HSE06 hybrid DFT gives Mg<sub>2</sub>BN<sub>2</sub>Br (C2/c) a calculated minimum vertical gap between the valence and conduction bands of 5.09 eV. r2SCAN meta-GGA predicts that HBO<sub>2</sub> (Cc) has a calculated minimum vertical gap between the valence and conduction bands of 8.02 eV.